crystal & case & theory & remark & result \\
\hline
hydroxyl-covered monoclinic HfO2(-111) with OH densities of 2.3 nm⁻² (terminal) and 2.3 nm⁻² (bridging) & Si atom (bonded to O and 3 C) of intact adsorbed SiMe3(OEt), coverage 0.76 × 10¹⁴ cm⁻² & PBEsol ΔSCF on r2SCAN+rVV10 geometries & its lab check passed, but had no case like this & Si 2p3/2 BE (vs. E_vac of the adsorbate-free surface, one-point calibration to experiment) 106.33 eV \\
CH3CCC(CH3)O/RhAl(110) with mixed Al/Rh termination & - & RPBE//rev-vdW-DF2 & the same calculation in rev-vdW-DF2 missed its lab check on binding energies & harmonic free energy of adsorption at 10 Pa and 200 °C 0.08 eV; harmonic free energy of adsorption at 10 Pa and 300 °C 0.39 eV; harmonic free energy of adsorption at 10 Pa and 400 °C 0.70 eV \\
amorphous In-Zn oxide (In:Zn = 1:5) & Zn atom (neighbours O at 1.86, 1.94 and 1.98 Å; nearest metal Zn at 2.62 Å; 2.21 Å from the defect) at an O vacancy holding one H (charge 0; as H on metal; the missing O was bonded to 1 In and 2 Zn; nearest metals In at 1.7 Å, Zn at 2.2 Å, Zn at 2.5 Å, Zn at 2.6 Å and Zn at 3.1 Å) & DFT (r2SCAN) & a learned potential made the glass; this form is never the stable one in HSE06 & l = 0 component of the spin population in the atom's PAW augmentation sphere 0.002 electrons; p-projected spin density integrated over the atomic PAW sphere 0.020 electrons; atomic d spin population ρ_d within the PAW radius 0.018 electrons \\
otherwise H-covered Si(110) & reaction Al(CH3)3(g) → Al(CH3)2* + CH3* (dissociative adsorption) at two bonded surface atoms (bare Si and bare Si), 1.25 nm² cell & r2SCAN+rVV10 & - & ZPE contribution to the adsorption energy of the precursor state before reaction 0.00 eV; zero-point correction to ΔE_rxn, from the separated reactants to the product 0.07 eV \\